Compound	Case	Theory	Remark	Result
Cl on S's site near the interface of amorphous HfO2 on monolayer MoS2	1.3 Å into the monolayer MoS2 from interface 1	r2SCAN+rVV10	one site in one model; a metastable level in HSE06; includes a wider rearrangement of the stack; a broken-symmetry spin state; its depth differs with its charge; the same calculation in HSE06 missed its lab check	ε(-1/-2) − E_VBM (monolayer MoS2) 1.31 eV
O(Al)2 dangling-bond defect near the a-Al2O3/ML-MoS2 interface	2.1 Å into the amorphous Al2O3 from interface 2	HISS	one site in one model; the same calculation in HSE06 missed its lab check	ε(0/-1) − E_VBM (monolayer MoS2) 0.42 eV